{"compound": "the gas-phase dissociation NiCl2(thf)⁻ → NiCl(thf) + Cl⁻", "system": "thf: tetrahydrofuran", "method": "ωB97M-V//ωB97X-D3(BJ)", "remark": "not checked against measurements", "dissociation energy at 0 K [eV]": 1.86}
{"compound": "F on O's site in amorphous In2O3", "system": "mean over 10 sites with 3 In around the defect's anion, Fermi level at the conduction band minimum, against ½F2 and ½O2", "method": "DFT-HSE06", "remark": "a learned potential made the glass; not checked against measurements; some sites trap no further electrons", "formation energy (charge +1) [eV]": -1.58}
{"compound": "monoclinic HfO2", "space_group": "P21/c", "system": "Al on Hf's site next to interstitial H, charge -2, C1 symmetry", "method": "HSE06 at r2SCAN's lattice", "mean distance from H to 2 Hf neighbours (for the defect's H) [Å]": 2.094, "mean distance from Al to 2 O neighbours (for the defect's Al) [Å]": 1.883}
{"compound": "zinc-blende GaAs", "space_group": "F-43m", "system": "O on As's site next to a vacancy of Ga, charge 0, spin 1, about Cs symmetry, nucleus: As with 4 Ga at 2.45 to 2.48 Å, 4.13 Å from the atom with the most spin, mean of 2 alike", "method": "PBEsol on HSE06 geometries", "remark": "the isotropic part lacks core polarization; in a test radical the isotropic part was over 25% off the all-electron value", "isotropic ⁷⁵As hyperfine coupling a [MHz]": 10.4, "axial ⁷⁵As hyperfine coupling b (A∥ = a + 2b) [MHz]": 6.31}
{"compound": "gas-phase reaction YCp3 → YCp2 + Cp", "method": "a collision-limit estimate on r2SCAN-D4//PBE0-D3(BJ)", "remark": "not checked against measurements", "log10 of an upper bound on the high-pressure rate constant in s⁻¹ (200 °C)": -20.7, "log10 of an upper bound on the high-pressure rate constant in s⁻¹ (300 °C)": -13.4, "log10 of an upper bound on the high-pressure rate constant in s⁻¹ (400 °C)": -8.2}
{"compound": "L10 AuCu", "space_group": "P4/mmm", "system": "after r2SCAN structural relaxation", "method": "PBEsol + Boltzmann transport with a constant mean free path", "remark": "the same calculation in r2SCAN missed its lab check; the lattice has imaginary phonons at 295 K in one or more functionals", "ordinary weak-field Hall coefficient at 295 K (negative if electron-like) (field along a) [×10⁻¹⁰ m³/C]": -0.542, "ordinary weak-field Hall coefficient at 295 K (negative if electron-like) (field along c) [×10⁻¹⁰ m³/C]": -0.575, "ordinary weak-field Hall coefficient at 295 K (negative if electron-like) (averaged over directions) [×10⁻¹⁰ m³/C]": -0.553}
{"compound": "wurtzite GaN", "space_group": "P63mc", "system": "Cl on N's site, charge +2, no free-carrier scattering, 1e20 defects/cm³", "method": "PBEsol (partly with r2SCAN force constants) + T-matrix and Boltzmann transport", "remark": "the same calculation in r2SCAN missed its lab check on dopants that give free carriers; the defect's scattering is probably a little low", "mean phonon-defect scattering rate (1 THz) [ns⁻¹]": 0.069, "mean phonon-defect scattering rate (1.5 THz) [ns⁻¹]": 0.41, "mean phonon-defect scattering rate (2 THz) [ns⁻¹]": 1.8, "mean phonon-defect scattering rate (3 THz) [ns⁻¹]": 64, "mean phonon-defect scattering rate (4 THz) [ns⁻¹]": 85, "mean phonon-defect scattering rate (6 THz) [ns⁻¹]": 67}
{"compound": "a-InGaZnO4 (cooling rate 270 K/ps)", "system": "In atom (neighbours O at 2.13, 2.18, 2.19, 2.21 and 2.22 Å; nearest metal Zn at 3.12 Å; 2.1 Å from the defect) at an O vacancy (charge +1; the missing O was bonded to 1 In, 1 Ga and 2 Zn; nearest metals Ga at 1.8 Å, In at 2.1 Å, Zn at 2.3 Å, Zn at 2.5 Å and In at 3.6 Å)", "method": "HSE06 on r2SCAN geometries", "remark": "a learned potential made the glass; this form is never the stable one in HSE06", "net s spin on the atom (in its PAW sphere) [electrons]": 0.027, "net p spin on the atom (in its PAW sphere) [electrons]": 0.025, "net d spin on the atom (in its PAW sphere) [electrons]": 0.010}